DFT results

orthorhombic HfO<sub>2</sub> (space group Pbca, antipolar), film constrained in plane to the (101) net of the polar phase, biaxially strained by +1%, in its own energetically favored orientation by r2SCAN+rVV10 (remark: not checked against measurements) -> energy relative to the polar Pca21 film -16.1 meV per formula unit
first intermediate in the aqueous cleavage of the Si-N bond of SiF3-N(SiH3)2 (a cluster model of silicon nitride) by HF with H3PO4, 3 further explicit waters, etchant at 1 mol/L, its parts already together, associative path; at this point: adduct by B3LYP-D4/C-PCM -> Si-N distance (bond to the leaving group) 1.729 Å
C (Fd-3m), interstitial Ni, neutral by PBEsol (partly with r2SCAN force constants) + T-matrix (remark: not checked against measurements; from a small supercell, whose images affect the defect strongly) -> resonant phonon-scattering frequency 3.7 THz
single gas-phase pair of neutral B and La atoms, minimum-energy electronic state among those found by scalar-relativistic r2SCAN -> highest occupied orbital energy (1.6 Å apart) -3.82 eV, highest occupied orbital energy (1.8 Å apart) -3.25 eV, highest occupied orbital energy (2 Å apart) -3.03 eV
amorphous SiOCN (hydrogen content 11 at.%, cell composition Si<sub>40</sub>O<sub>40</sub>N<sub>18</sub>C<sub>10</sub>H<sub>14</sub>), one Kr atom by r2SCAN+rVV10 (remark: not checked against measurements; the glass is a bond-switching model) -> solution energy at the lowest site (from the free gas, negative if bound, median over 5 cells) -0.33 eV, solution energy at the lowest site with zero-point energy (from the free gas, negative if bound, median over 5 cells) -0.32 eV
ordered Ge<sub>0.25</sub>Si<sub>0.75</sub> (P-4m2), Pt<sub>Si</sub> defect, ordered alloy, 1c site coordinated by 4 Si (mean distance 2.36 Å), elemental reservoirs by rev-vdW-DF2 with HSE06 band edges (remark: not checked against measurements) -> formation energy with Fermi level in mid gap 0.25 eV, most stable charge with Fermi level in mid gap 0.00 e
Si (silicon), Mg<sub>Si</sub> defect, charge state +1, total spin 3/2, approximate point group Td (-43m) by DD-PBE0 on HSE06 geometries (remark: such values missed their lab check; not corrected for spin contamination; values under 150 MHz may be the supercell's) -> zero-field splitting D (spin-spin part only) 0.00 MHz, size of the zero-field splitting E (spin-spin part only) 0.00 MHz
gaseous Co(triaz)2, triaz: 1,3-diisopropyltriazenido by PBE0-D3(BJ) (remark: a ground state's spin is unsure) -> energy of the doublet relative to the quartet 21.4 kJ/mol
MoO2Cl2 adsorbed on Si-terminated tetragonal MoSi2(112) precovered with 8.1 Cl per nm², 1.24 nm² cell by optB88-vdW//rev-vdW-DF2 (remark: the same calculation in rev-vdW-DF2 missed its lab check on clean surfaces; the surface itself rearranges; the layer rearranges into a higher form than its reference, and a lower one may exist; it may split as it lands; an adsorbed state may be short-lived; the layer has a lower arrangement that the search missed; may include a further rebuilding of the surface) -> change in adsorption energy from the clean surface (positive if weaker) 1.90 eV
aqueous conversion of [Y(HO2)(H2O)6]²⁺ (distorted dodecahedral, singlet, ligand bound by 1 O and 1 OH, protonated at coordinated O) to [Y(HO2)(H2O)8]²⁺ (capped square antiprismatic, singlet, ligand bound by 1 O, protonated at O), balanced by liquid water; ligand, in any protonation state: peroxide by LC-ωPBE-D3(BJ)/SMD//B3LYP-D4 with no outer waters (remark: not checked against measurements) -> standard Gibbs energy change at 25 °C 47.9 kJ/mol
Si diffusion along the Σ5 (310)[001] symmetric tilt grain boundary in bcc Mo by PBEsol (remark: the same calculation in r2SCAN missed its lab check) -> energy of the substitutional Si above the most stable state of Si there 0.00 eV, energy of the Si interstitial or interstitialcy above the most stable state of Si there 0.50 eV
AlF(a) → Al(a) + F(a) dissociation step on the W(110) facet by optB88-vdW//rev-vdW-DF2 (remark: the same calculation in rev-vdW-DF2 missed its lab check) -> activation barrier from the adsorbed reactant 1.11 eV, energy of the transition state relative to the gas-phase reactant -1.46 eV
reaction of HF with Si(OH)<sub>3</sub>–OSiH<sub>3</sub> (model compound for SiO<sub>2</sub>) that cleaves the Si–O linkage in aqueous solution, 1 further explicit water, etchant at 1 mol/L, associative path by PBE0-D3(BJ)/SMD//B3LYP-D4 (remark: this method missed its lab check) -> Gibbs energy of the reactant complex relative to the separated reactants (25 °C) 15.7 kJ/mol, Gibbs energy of the first transition state relative to the separated reactants (Si-F forms and 2 H transfers, 25 °C) 76.4 kJ/mol, Gibbs energy of the first intermediate relative to the separated reactants (adduct, 25 °C) 27.6 kJ/mol, Gibbs energy of the second transition state relative to the separated reactants (2 H transfers, 25 °C) 67.0 kJ/mol, Gibbs energy of the second intermediate relative to the separated reactants (adduct, 25 °C) 43.6 kJ/mol, Gibbs energy of the product complex relative to the separated reactants (25 °C) 6.7 kJ/mol
a-InGaZnO<sub>4</sub> at a low density of 5.53 g/cm³, nearest metal to an H on metal at interstitial H (charge -1) by HSE06 on r2SCAN geometries (remark: such values missed their lab check, which had only other elements; a learned potential made the glass; some sites include a lasting rearrangement of the glass; most sites probably have a lower form) -> size of the quadrupole coupling C_Q of ¹¹⁵In (mean over 9 sites where that is In) 241 MHz, size of the quadrupole coupling C_Q of ¹¹⁵In (lowest of 9 sites where that is In) 113 MHz, size of the quadrupole coupling C_Q of ¹¹⁵In (highest of 9 sites where that is In) 535 MHz, scatter (1σ) of the size of the quadrupole coupling C_Q of ¹¹⁵In (over 9 sites where that is In) 166 MHz, size of the quadrupole coupling C_Q of ¹¹⁵In (mean over the 5 sites where it's bonded to 4 O and 1 H) 309 MHz, size of the quadrupole coupling C_Q of ¹¹⁵In (mean over the 4 sites where it's bonded to 5 O and 1 H) 156 MHz
vacant Mo site in amorphous MoN, sample mean, one value per site by r2SCAN (remark: not checked against measurements; a learned potential made the glass; sites were chosen for an easy hop of the host's atom) -> formation energy (against bulk Mo) 1.66 eV
interstitial H in amorphous Ga-Zn oxide (Ga:Zn = 2:1), charge -1, as a hydroxyl whose O is bonded to Ga at 1.88 Å, Zn at 2.01 Å, with the next O 2.18 Å from H by r2SCAN (remark: a learned potential made the glass; this method's wavenumbers just missed their lab check) -> harmonic O-H stretch wavenumber 3624 cm-1, O-H bond length 0.972 Å, Bader charge of H 0.60 e
clean rutile TiO<sub>2</sub>(110) surface, reaction Ti* + Hacnac(g) → Ti(acnac)* + H* (on O) (acnac = 4-iminopent-2-en-2-olate) at a top Ti atom (originally bonded to 5 O), 1.15 nm² surface cell by ωB97M-V//r2SCAN+rVV10 (remark: not checked against measurements; a state may be metastable; sensitive to the slab's thickness) -> reaction energy of the ligand's uptake -2.00 eV
gas-phase dissociative electron attachment e⁻ + RuMe(CO) → Ru(CO) + CH3⁻ by CCSD(T)//ωB97X-D3(BJ) (remark: not checked against measurements; some of this molecule's thresholds have a large triples correction) -> thermochemical threshold energy at 0 K 2.33 eV
amorphous Si3N4 with 4.3 NH2 and 4.3 NH per nm², reaction [C5H7O2]* + Mo(C6H6)2 → [C5H7O2]Mo(C6H6)* + C6H6 at a full inhibitor layer of acetylacetone (enol) (bound by Hacac + NH2* → C5H7O2* + NH3; 3.4 per nm²), 1.16 nm² cell by optB88-vdW//r2SCAN+rVV10 (remark: not checked against measurements; a structure isn't fully relaxed; its edge-sharing tetrahedra may be unusually reactive; one patch of a glass that a learned potential made; the slab has a lower form) -> reaction energy (from the separated reactants to the adsorbed products) 0.30 eV, reaction energy (from the separated reactants to the separated products) 0.90 eV
a Ge dangling bond (backed by two Ge and one Si) near the interface of SiO2 on relaxed Si0.25Ge0.75(001), 0.5 Å into the Si0.25Ge0.75 from interface 2, total charge 0, reaction: Ge• + H2 → Ge-H + H by HSE06 (remark: one path at one site in one model; the released atom ends up bonded, not free; the reactants have a lower arrangement; this method missed its lab check) -> forward barrier 0.35 eV, reaction energy (final less initial state) -0.67 eV
the aqueous cleavage of the Si-O bond of Si(OH)F2-OSiH3 (a cluster model of SiO2) by H2O2 (keeping its O-O bond), 3 further explicit waters, etchant at 1 mol/L, associative path by ωB97M-V/C-PCM//B3LYP-D4 (remark: this method missed its lab check) -> Gibbs energy of the product complex relative to the separated reactants (25 °C) 51.1 kJ/mol
amorphous SiO2 with 4.1 OH per nm², reaction [C4H7O2]* + Mo(CO)6 → [C4H7O2]Mo(CO)5* + CO at a full inhibitor layer of butanoic acid (bound by nPrCOOH + OH* → C4H7O2* + H2O; 3.4 per nm²), less one molecule per cell,, 1.45 nm² cell, gas at 10 Pa by transition-state theory on ωB97M-V//r2SCAN+rVV10 (remark: not checked against measurements; a higher saddle may lie on the way; an unconfirmed saddle; one patch of a glass that a learned potential made; the slab has a lower form; with estimated vibrations) -> log10 of the net rate per site in s⁻¹, ignoring competing reactions (150 °C) -6.2, log10 of the net rate per site in s⁻¹, ignoring competing reactions (250 °C) -4.9, log10 of the net rate per site in s⁻¹, ignoring competing reactions (350 °C) -4.0
amorphous InGaZnO_x (In/Ga/Zn molar ratio 3/1/1), In atom (bonded to 6 O; 2.99 Å from the defect) at interstitial H (charge -1; as H on metal; nearest metals Zn at 1.7 Å, In at 1.9 Å, In at 3.0 Å, In at 3.3 Å and Ga at 3.4 Å) by LAK on r2SCAN geometries (remark: such values missed their lab check, which had only other elements; a learned potential made the glass; usually not the lowest form at this charge) -> quadrupole coupling C_Q of ¹¹⁵In -163 MHz
otherwise H-covered 4H-SiC(0001) with bilayer steps, reaction SiH2Cl* + H* → SiH2* + HCl(g) (elimination from an adsorbed fragment; the group's Cl leaves with the other site's H) at an atom of a step's edge and the lower terrace's nearest (C-SiH2Cl and Si-H), 2.62 nm² cell by ωB97M-V//r2SCAN+rVV10 with a CCSD(T) cluster correction (remark: not checked against measurements; the reference surface relaxed to a lower form) -> activation barrier 2.80 eV, reverse barrier (from the adsorbed products) 1.34 eV